r²SCAN predicts that thortveitite-type Sc₂Ge₂O₇ [C2/m] (remark: doubtful: two programs disagree under PBEsol) has a lowest optical phonon at the zone centre (negative if imaginary) of 31.76 cm⁻¹.
r²SCAN predicts that WRh₃ [P6₃/mmc] has a lattice constant a of 5.465 Å, a lattice constant c of 4.342 Å, a density of 14.57 g/cm³, a mean distance to the nearest neighbour of 2.682 Å and a mean distance from W to its 12 nearest neighbours of 2.707 Å. In the lab, it shows a = 5.453, c = 4.35 Å (ε', D019 Ni3Sn-type).